DFT results

PET-OMat-S+D3(BJ) (machine-learned potential) run on HfPtSi (Pnma), +1.5% equibiaxial strain in (001) finished: lowest zone-centre optic mode frequency (negative when imaginary) = 79.02 cm⁻¹
PET-MAD-S 1.6 (machine-learned potential) run on Hg2Zn3S4Se (R3m) finished: lowest zone-centre optic mode frequency (negative when imaginary) = 17.79 cm⁻¹
r²SCAN run on CuGaC2O6 (R-3) finished: calculated band gap = 0.92 eV
LDA run on Zr3VC4 (Pm-3m), +1% biaxial strain in the (110) plane finished: electronic DOS in a window of about ±0.2 eV centered on the Fermi energy = 0.341 states/eV per atom, E_strain = 4.058 meV per atom, ⟨σ_∥⟩ (tension positive) = 5.460 GPa
LDA run on LiBa2LaTi4O12 (I4/mmm) finished: average volume per atom = 11.7 Å³/atom
LDA run on Mg2Cl3Br (P3m1) finished: electron effective mass = 0.33 m₀
r²SCAN run on TaMo2SnSe3S5 (P3m1) finished: electronic DOS in a window of about ±0.4 eV centered on the Fermi energy = 0.310 states/eV per atom
rVV10 run on titanium orthosilicate (TiSiO4) (P2/c) (remark: doubtful) finished: m_h* (harmonic average over directions) = 1.673 m₀
PW91 run on full-Heusler AlTaFe2 (Fm-3m) finished: calculated band gap = 0.31 eV
LDA run on Cs3AgO (P6_3/mmc) (remark: doubtful) finished: m_h* (harmonic average over directions) = 6.889 m₀
HSE06@PBE run on NaLiTaNbO6 (R3), +1.5% equibiaxial strain in (11-20) finished: calculated E_g^dir = 4.998 eV
PET-OMAD-S (machine-learned potential) run on In2GaNAs2 (P3m1), at p = 6 GPa finished: average volume per atom = 20.5 Å³/atom